Q: What does r2SCAN+rVV10 give for Sc4SbTe4 (C2/m)?
A: The magnetization M is 0.00 μ_B/atom.

Q: What does r2SCAN+rVV10 give for CuBaTe2 (P4/nmm)?
A: The magnetization M is 0.00 μ_B/atom.

Q: What does HSE06 give for Ga2GeTe (I-42d)?
A: The magnetization M is 0.00 μ_B/atom.

Q: What does HSE06 give for Rh3Fe4Zn4MgO16 (C2/m) (remark: the magnetic order is undecided)?
A: The magnetization M is 0.04 μ_B/atom.

Q: What does r2SCANh give for SnGe11N16 (Pm)?
A: The magnetization M is 0.00 μ_B/atom.

Task: estimate the r2SCAN result for ZrAu2 (I4/mmm) (remark: the magnetic order is undecided).
Answer: magnetization M 0.10 μ_B/atom

Q: What does r2SCAN give for RhCaSi3 (I4mm)?
A: The magnetization M is 0.00 μ_B/atom.

Q: What does revTPSS give for PdMg (P4/mmm)?
A: The magnetization M is 0.00 μ_B/atom.

Task: estimate the r2SCAN+rVV10 result for Ag2Pd7 (P-31m) (remark: the magnetic order is undecided).
Answer: magnetization M 0.14 μ_B/atom

Q: What does r2SCAN+rVV10 give for Pb2GeO4 (P42/mbc)?
A: The magnetization M is 0.00 μ_B/atom.

Task: estimate the r2SCAN result for InGaO2 (R-3m).
Answer: magnetization M 0.00 μ_B/atom

Task: estimate the r2SCANh result for AlInZnO4 (Cmcm).
Answer: magnetization M 0.00 μ_B/atom

Task: estimate the r2SCAN result for Rh6SrSb4 (P-6m2).
Answer: magnetization M 0.00 μ_B/atom

Task: estimate the r2SCANh result for MgZn7(O2)8 (R-3).
Answer: magnetization M 0.00 μ_B/atom

Task: estimate the HSE06 result for Mo2Ba3O9 (R-3c).
Answer: magnetization M 0.00 μ_B/atom

Task: estimate the r2SCAN result for Pb2SrO3 (Pnma).
Answer: magnetization M 0.00 μ_B/atom

Q: What does r2SCAN give for Bi2CaSe2F4 (I4/mmm)?
A: The magnetization M is 0.00 μ_B/atom.

Task: estimate the r2SCAN result for CuSiO3 (Pmma).
Answer: magnetization M 0.00 μ_B/atom

Task: estimate the r2SCAN+U result for tetragonal MoSrO4.
Answer: magnetization M 0.00 μ_B/atom

Task: estimate the r2SCAN result for PbCsIBr2 (Pnma).
Answer: magnetization M 0.00 μ_B/atom

Q: What does r2SCAN give for AlY2Ge3 (Pnma)?
A: The magnetization M is 0.00 μ_B/atom.

Task: estimate the r2SCAN+rVV10 result for GdNb2O6 (P-1).
Answer: magnetization M 0.00 μ_B/atom

Q: What does r2SCAN give for NbZrAs (Pnma)?
A: The magnetization M is 0.00 μ_B/atom.

Q: What does r2SCAN+rVV10 give for Bi2SrNa (P4/mmm)?
A: The magnetization M is 0.00 μ_B/atom.

Q: What does r2SCAN give for Al4Au4Sr3 (I-43m)?
A: The magnetization M is 0.00 μ_B/atom.

Q: What does r2SCAN give for VZnAl2 (P4/mmm)?
A: The magnetization M is 0.00 μ_B/atom.

Task: estimate the r2SCANh result for VTi7O16 (Immm).
Answer: magnetization M 0.00 μ_B/atom

Q: What does HSEsol give for GaNdBaO4 (P212121) (remark: 4f moments left out)?
A: The magnetization M is 0.00 μ_B/atom.

Task: estimate the r2SCAN result for Ru3Ge7 (Im-3m).
Answer: magnetization M 0.00 μ_B/atom

Task: estimate the r2SCAN result for Ta3ZrN6 (Pmc21).
Answer: magnetization M 0.00 μ_B/atom

Task: estimate the r2SCAN+rVV10 result for Bi23AuTe24Se24 (Cm).
Answer: magnetization M 0.00 μ_B/atom

Q: What does HSE06 give for LaSr2SbO6 (P21/c)?
A: The magnetization M is 0.00 μ_B/atom.